Relaxed structures from a DFT study of the reaction InCH3(g) + H* → InH(CH3)* (insertion in a surface bond) at a surface Al atom on H-covered AlN(0001)

They can include metastable forms and reference structures, such as a clean host or a free molecule. Learned potentials proposed many of the starting structures, and made any amorphous part.

A slab (Al48B3CF9H21InN48), relaxed in r2SCAN+rVV10 with the first 45 atoms held:
131
Lattice="10.7519 0 0 -5.3759 9.3114 0 0 0 27.5" pbc="T T F"
F 3.006 1.156 6
F 8.248 2.026 6
F -0.502 3.026 6
F -2.37 4.259 6
F 2.872 5.129 6
F 4.874 6.13 6
F 3.006 7.363 6
F -2.504 8.233 6
F -0.502 9.234 6
B 3.584 0 6.457
B -1.792 3.104 6.457
B 3.584 6.208 6.457
H 8.96 0 6.987
H 0.896 1.552 6.987
H 6.272 1.552 6.987
H 3.584 3.104 6.987
H 0.896 4.656 6.987
H 6.272 4.656 6.987
H -1.792 6.208 6.987
H -4.48 7.76 6.987
H 0.896 7.76 6.987
N 3.584 0 7.997
N 8.96 0 7.997
N 0.896 1.552 7.997
N 6.272 1.552 7.997
N -1.792 3.104 7.997
N 3.584 3.104 7.997
N 0.896 4.656 7.997
N 6.272 4.656 7.997
N -1.792 6.208 7.997
N 3.584 6.208 7.997
N -4.48 7.76 7.997
N 0.896 7.76 7.997
Al 1.792 0 8.585
Al 7.168 0 8.585
Al -0.896 1.552 8.585
Al 4.48 1.552 8.585
Al 1.792 3.104 8.585
Al 7.168 3.104 8.585
Al -0.896 4.656 8.585
Al 4.48 4.656 8.585
Al -3.584 6.208 8.585
Al 1.792 6.208 8.585
Al -0.896 7.76 8.585
Al 4.48 7.76 8.585
N 7.169 0.001 10.461
N 9.857 1.548 10.478
N 4.483 1.554 10.476
N 1.792 3.103 10.459
N 7.165 3.102 10.476
N 4.485 4.649 10.465
N -0.896 4.659 10.475
N -3.583 6.209 10.461
N 1.783 6.208 10.465
N -0.895 7.757 10.475
N 4.485 7.768 10.464
N -3.588 9.31 10.477
Al 3.584 0 11.093
Al 0.896 1.551 11.088
Al 6.273 1.551 11.092
Al -1.792 3.104 11.093
Al 3.586 3.106 11.087
Al 0.897 4.658 11.086
Al 6.273 4.657 11.089
Al -1.794 6.208 11.092
Al 3.586 6.211 11.069
Al 0.897 7.761 11.089
Al 6.266 7.757 11.097
Al 3.585 9.306 11.097
N 3.587 6.212 12.946
N 3.583 0.001 13.013
N 0.897 1.553 12.962
N 6.272 1.551 12.97
N -1.791 3.104 13.013
N 3.581 3.107 12.958
N 0.9 4.655 12.958
N 6.276 4.662 12.959
N -1.793 6.208 12.97
N 0.899 7.766 12.959
N 6.264 7.752 12.973
N 3.581 9.302 12.972
Al 9.869 1.518 13.577
Al 4.491 1.584 13.577
Al 1.793 3.106 13.593
Al 7.135 3.109 13.579
Al -0.874 4.682 13.577
Al 4.481 4.666 13.571
Al 1.801 6.213 13.57
Al 7.165 6.208 13.617
Al -0.875 7.734 13.579
Al 4.473 7.748 13.616
Al -3.62 9.306 13.577
Al 1.793 9.309 13.617
N 4.492 4.651 15.423
N 1.781 6.215 15.422
N 1.774 0.002 15.471
N 7.163 0.002 15.478
N -0.885 1.538 15.471
N 4.475 1.57 15.486
N 1.794 3.108 15.457
N 7.159 3.102 15.478
N -0.879 4.661 15.486
N -3.579 6.204 15.478
N 4.473 7.748 15.493
N -0.893 7.751 15.479
Al 8.963 3.096 15.73
Al -1.8 9.31 15.731
Al 3.577 3.143 16.097
Al 0.933 4.67 16.095
Al 6.256 4.673 16.144
Al 3.572 6.187 16.082
Al 0.919 7.754 16.143
Al 6.282 1.534 16.178
Al 0.907 1.571 16.161
Al -1.813 6.207 16.178
Al 6.263 7.739 16.173
Al 3.571 9.294 16.173
H 0.935 1.619 17.746
H 3.524 3.274 17.729
H 6.171 4.639 17.736
H 1.072 4.691 17.728
H 0.933 7.661 17.736
H 8.955 0.05 17.756
H 6.225 1.553 17.761
H -1.767 6.17 17.761
H -4.434 7.779 17.756
In 3.069 5.335 18.546
C 2.748 4.811 20.595
H 2.286 3.826 20.653
H 3.701 4.799 21.121
H 2.092 5.548 21.056
